Calculated properties

| Crystal | Symmetry | System | Theory | Direct-gap offset Eg,dir − Eg from PBEsol-1/2 on the tellurium 5p shell [eV] |
|---|---|---|---|---|
| HgBeTe2 | I-42d | shells: Te 5p | PBEsol-1/2 on Te 5p | 0.00 |